Simulation summary

## vertical CaI$_{2}$/PtTeSe heterostructure of monolayers
HSE06 with r²SCAN's spin-orbit shift results
calculated lower sheet's gap: 1.13 eV
calculated upper sheet's gap: 4.65 eV

## Pbam PbZrO3(001) on I4/mmm Ba2SnO4(001)
r²SCAN+rVV10 with HSE06 band edges results
valence offset (film less substrate): 0.774 eV
conduction offset (film less substrate): -0.114 eV

## P4/nmm LaOCl(001) on Pn-3m Cu2O(110)
r²SCAN+rVV10 with HSE06 band edges results
valence offset (film less substrate): -3.89 eV
conduction offset (film less substrate): -0.244 eV

## Ag(100)/K$_{2}$HgO$_{2}$(001) stack
r²SCAN+rVV10 results
shortest distance across: 3.25 Å
interface dipole: 1.39 eV

## Si$_{1-x}$Ge$_{x}$ (x = 0.03125)/Ge, pseudomorphic on Si$_{0.5}$Ge$_{0.5}$(001)
HSE06 + spin-orbit coupling results
electron barrier from the first layer into the second: 0.653 eV
hole barrier from the first layer into the second: -0.773 eV
calculated first layer's gap: 0.801 eV
calculated second layer's gap: 0.681 eV

## PtSn$_{2}$(111)/HfTe$_{2}$(0001) stack
r²SCAN+rVV10 results
work of separation: 0.434 J/m²
shortest distance across: 3.07 Å
contact potential: -0.523 eV

## LuN(100)/InGaN$_{2}$(010) [wurtzite (10-10)] heterojunction
r²SCAN+rVV10 with HSE06 band edges results
valence offset (film less substrate): 1.08 eV
conduction offset (film less substrate): 0.553 eV

## PrMg(100)/tetragonal ZrO$_{2}$(001) stack
r²SCAN+rVV10 results
remark: this method failed a lab check: work of separation
work of separation: 1.54 J/m²

## LaCuO$_{2}$(01$\bar{1}$2)/GaAs(100) heterojunction
r²SCAN+rVV10 with HSE06 band edges results
valence offset (film less substrate): -1.69 eV
conduction offset (film less substrate): 0.822 eV

## Ni$_{2}$Si(001)/BiGaO$_{3}$(001) stack
r²SCAN+rVV10 results
shortest distance across: 1.66 Å
interface dipole: 0.677 eV

## Ni3Zn on amorphous HfSiO4
r2SCAN results
remark: a learned potential made the glass; this method failed a lab check: effective work function on HfO₂
effective work function: 4.35 eV

## SrZn$_{2}$P$_{2}$(0001)/Ge(111) heterojunction
r²SCAN+rVV10 with HSE06 band edges results
valence offset (film less substrate): -0.336 eV
conduction offset (film less substrate): 0.439 eV